ordered Mg0.5Zn0.5O [I-42d], +1% biaxial strain in the (100) plane by PBE+D3 -> volume 12.2 Å³/atom